Calculated properties

U₂PtC₂ in I4/mmm, #139; DFT-HSE06; density of states within about 0.2 eV of the Fermi level: 0.540 states/eV per atom; spin polarisation near the Fermi level: 56.57 %; largest spin moment on one atom: 1.404 μB
ordered In₀.₇₅Al₀.₂₅As₀.₅Sb₀.₅ in P1, #1; revM06; calculated widest gap near the Fermi level: 2.057 eV; calculated gap between filled and empty levels: 2.057 eV
Co7Pt6 in R-3m, (10-11) surface, 4.0 Å film; PBEsol+DMFT; largest lasting moment of a d shell in the paramagnet: 1.732 μB; largest instantaneous moment of a d shell: 1.948 μB
CaLa4Te5 in I4/mmm; DFT-HSE06; density of states within about 0.2 eV of the Fermi level: 0.464 states/eV per atom
(001)-oriented Hf₂NbC₃ surface in I4/mmm, #139, 13.6 Å thick layer; DFT-r2SCAN; surface energy: 1.8 J/m²
(11-20)-oriented Sc₂SbTe surface in R-3m, #166, 6.2 Å thick layer; TASK; work function: 3.2 eV
ScRu₃Sn₂ in P-3m1, #164; PBEsol+DMFT; calculated band gap: 0.0 eV
Fe2Pt5Ni3 in C2/m; PET-OMat-S (machine-learned potential); formation energy: -0.2 eV per atom
(100)-oriented SrLa₇ surface in Immm, #71, 9.2 Å thick layer; MS1; work function: 2.7 eV
Sr₄RhAg₂, (110) film, ~13 Å thick, indexed on the ordered crystal's axes; DFT (LDA); work function: 1.9 eV
HfSi₂O₆ in C2/c, #15, neutral oxygen vacancy (V_O) (site 1 of 3), 36-atom supercell, referenced to the pure elements; MACE-MPA-0 (machine-learned potential); formation energy: 6.3 eV
In3Al2Sb5 in Imm2, (100) surface, 4.5 Å film; DFT-HSE06; mean distance to the nearest neighbour: 2.679 Å; distance between the film's outermost nuclei: 3.151 Å; shortest distance between two atoms: 2.615 Å
Ag3Cu2 in P-3m1; DFT-PBEsol; density: 9.350 g/cm³; mean distance from Ag to its 6 nearest neighbours: 2.634 Å
Sb12Se2Te21 in R3, middle pair; r²SCAN+D3(BJ) (remark: doubtful: it includes the strain energy of another functional's geometry); interaction energy of the pair (negative for attraction): 0.091 eV
(100)-oriented ordered Hf₀.₅Zr₀.₅SnS₄ surface in I-4m2, #119, 4.2 Å thick layer; DFT (LDA); ionization energy: 5.9 eV
calcium monoaluminate in P2₁/m, #11, phosphorus-for-oxygen substitution (P_O) (site 2 of 4), 12.5% P substitution; DFT-r2SCAN; mean distance from the doped site to its 4 nearest neighbours: 2.485 Å; change in volume per atom: 21.70 %
Al₄Zr₂C₅ in C2/m, #12, lithium-for-aluminum substitution (Li_Al) (site 2 of 2), site fraction 1/12; r²SCAN+rVV10; substitution energy: 2.8 eV
ordered CdSe₀.₂₅Te₀.₇₅ in Amm2, #38, gallium-for-cadmium substitution (Ga_Cd) (next to 4 Te), 25% Ga substitution; DFT-r2SCAN; lattice constant a: 4.671 Å; lattice constant b: 9.085 Å; lattice constant c: 12.53 Å; mean distance from the doped site to its 4 nearest neighbours: 2.739 Å; change in volume per atom: -1.113 %
(100)-oriented β-tungsten monoboride surface, 9.5 Å thick layer; r²SCAN+rVV10; work function: 4.9 eV
CsPbBiCl6 in P312; DFT-PBEsol; bulk modulus: 11 GPa
Zn2GeO4 in I41/amd, Bi substituting for Ge, 1 in 4; DFT-HSE06; calculated gap between filled and empty levels: 0.000 eV
FeCoPdNi in P4mm, #99, neutral palladium vacancy (V_Pd), 32-atom supercell, referenced to the pure elements; PET-OMat-S (machine-learned potential); formation energy: 1.4 eV
CuBS2 in I-42d, Zr substituting for Cu, 1 in 10; r²SCAN+D3(BJ); substitution energy: 2.2 eV
HfRh3B in Pm-3m, neutral Hf vacancy, 35-atom cell; r²SCAN+rVV10 (remark: doubtful: the moment doesn't fit the electron count, so bands are partly filled on this k-mesh); net spin moment of the cell: 1.299 μB; largest spin moment on one atom: 0.073 μB
ScPd5In4 in P4/mmm, neutral O interstitial, 40-atom cell, from the pure elements; MACE-MPA-0 (machine-learned potential); formation energy: -3.0 eV
Hf₄SiC₂ in P2₁/m, #11, germanium-for-carbon substitution (Ge_C), site fraction 1/8; DFT (LDA) (remark: doubtful: it includes the strain energy of another functional's geometry); substitution energy: 2.5 eV
LuClBr₂ in C2/m, #12; r²SCAN+D3(BJ); formation energy: -2.4 eV per atom
Ti₃V₃C₅N in P4/mmm, #123; PBEsol+DMFT; largest lasting moment of a d shell in the paramagnet: 0.429 μB; largest instantaneous moment of a d shell: 1.781 μB
V₁₂CuGe₃ in Pmmm, #47, neutral vanadium vacancy (Vac_V) (site 3 of 5), periodic cell with 32 atoms; DFT (LDA); density of states within about 0.4 eV of the Fermi level: 1.250 states/eV per atom
(001)-oriented LaIrGe₂ surface in Cmcm, #63, 8.7 Å thick layer; r²SCAN+SOC; calculated band gap: 0.0 eV
TaNi₆Zn in P4/mmm, #123, neutral tantalum vacancy (V_Ta), periodic cell with 32 atoms; DFT-PBEsol; density of states within about 0.4 eV of the Fermi level: 1.049 states/eV per atom; spin polarisation near the Fermi level: -30.33 %; net spin moment of the cell: 5.5 μB; largest spin moment on one atom: 0.360 μB
In₆TeS₂Se₃, chlorine-for-selenium substitution (Cl_Se) (site 1 of 3) in a sheet, 16.7% Cl substitution; DFT-HSE06; calculated widest gap near the Fermi level: 1.822 eV; calculated gap between filled and empty levels: 0.000 eV